Calculated properties

| Crystal | Symmetry | Case | experimental value | Theory | Remark | Result |
|---|---|---|---|---|---|---|
| monoclinic Ag3In3SnSb | Pm, monoclinic | - | - | PBE+SOC | - | density of states within about 0.2 eV of the Fermi energy 0.376 states/eV per atom |
| trigonal AuSbTe2 | P3m1, trigonal | - | - | DFT (PBEsol) | - | density of states within about 0.2 eV of the Fermi energy 0.339 states/eV per atom |
| trigonal Pt2Al3 | P-3m1, trigonal | - | melting point 1527 °C, or 1800 K | r2SCAN meta-GGA | - | density of states within about 0.2 eV of the Fermi energy 0.164 states/eV per atom; m.p. 1804 K |
| cubic Ba2SrIrO6 | Fm-3m, cubic | - | - | DFT-LDA | not the ground state | density of states within about 0.2 eV of the Fermi energy 0.624 states/eV per atom; spin polarization near the Fermi level 21.01 %; largest atomic spin magnetic moment 0.890 μ_B |
| Cu | - | - | - | r2SCAN meta-GGA | - | density of states within about 0.2 eV of the Fermi energy 0.284 states/eV per atom; average Fermi velocity 11.51 10⁵ m/s |
| tetragonal CeRu2Si2 | I4/mmm, tetragonal | -3% biaxial strain in the (100) plane | - | rSCAN | - | density of states within about 0.2 eV of the Fermi energy 0.918 states/eV per atom; spin polarization near the Fermi level 13.17 %; largest atomic spin magnetic moment 0.130 μ_B |
| NiRhAl2 | P4/mmm | - | - | PW91 | - | density of states within about 0.2 eV of the Fermi energy 0.434 states/eV per atom; average Fermi velocity 4.711 10⁵ m/s |
| trigonal RhPt2Ni | P3m1, trigonal | on the lattice of RhCo2Ni | - | LDA (VWN) | - | density of states within about 0.2 eV of the Fermi energy 1.812 states/eV per atom; average Fermi velocity 2.595 10⁵ m/s; largest atomic spin magnetic moment 0.000 μ_B |